First-principles data

[PET-OMat-S (machine-learned potential)] Pb3STe2 (space group I4/mmm), I4/mmm order: volume = 32.8 Å³/atom
[r²SCAN+rVV10] CaSn₂ZnO₄ (space group P4mm, no. 99): volume = 14.8 Å³/atom